{"formula": "RaAgAuGeS₄", "sg": "P2₁2₁2, no. 18", "xc": "r2SCAN meta-GGA", "net spin moment [μB/atom]": 0.0}
{"formula": "AlTa₂O₆", "sg": "P4₂/mnm, no. 136", "case": "(110)-oriented surface", "xc": "r2SCAN meta-GGA", "ionisation energy [eV]": 4.6}
{"formula": "Mg₃B₂N₄", "sg": "C222, no. 21", "case": "lithium substituting for magnesium", "xc": "derived from HSE06, and from the study of a defect (r²SCAN, against HSE06's band edges, with one trapped carrier's self-interaction removed)", "distance from the dopant's acceptor transition level to the nearer of the VBM and CBM [eV]": 1.52}
{"formula": "pyrochlore Y₂Ti₂O₇", "case": "ion: O, by: vacancy, directions: 3", "xc": "r²SCAN+U (on a learned potential's structures, which DFT didn't relax again where its forces were small, with any size correction from that potential's own relaxations)", "3D O vacancy migration barrier [eV]": 0.46}
{"formula": "CdBeO₂", "sg": "I4̄2d, no. 122", "xc": "G0W0 with spin-orbit coupling", "calculated bandgap [eV]": 3.4}
{"formula": "V5O4", "sg": "C2/m", "xc": "r2SCAN meta-GGA", "net spin moment [μB/atom]": 0.0}
{"formula": "TaCoGe", "sg": "Pnma, no. 62", "xc": "r2SCAN meta-GGA", "elastic shear modulus [GPa]": 116, "Young's modulus [GPa]": 299}
{"formula": "TaAsO4", "sg": "P21/c", "xc": "r2SCAN meta-GGA", "mass per unit volume [g cm⁻³]": 6.59, "E_hull (compound itself excluded from the hull) [meV atom⁻¹]": 33, "E_coh per atom [eV atom⁻¹]": 6.00}
{"formula": "LaNi₂Al₃", "sg": "P6/mmm, no. 191", "xc": "r2SCAN meta-GGA", "net transport spin polarization along the majority-spin direction [%]": 0.00, "smallest principal value of the plasma frequency tensor [eV]": 4.79, "max. eigenvalue of the ω_p tensor [eV]": 4.97, "resistivity × mean free path (ρλ) [10⁻¹⁶ Ω m²]": 11.3, "product of bulk resistivity and mean free path along the most favourable axis [10⁻¹⁶ Ω m²]": 10.9, "resistivity–mean free path product along the least favorable axis [10⁻¹⁶ Ω m²]": 12.3}
{"formula": "Mo₅N₃", "sg": "P6₃/mmc, no. 194", "xc": "r2SCAN meta-GGA", "bulk elastic modulus [GPa]": 337}
{"formula": "La₆Cu₇ScO₁₄", "sg": "R3̄, no. 148", "xc": "r²SCANh", "net spin moment [μB/atom]": 0.0}
{"formula": "GeS", "sg": "P213", "xc": "r²SCAN+rVV10", "net spin moment [μB/atom]": 0.0}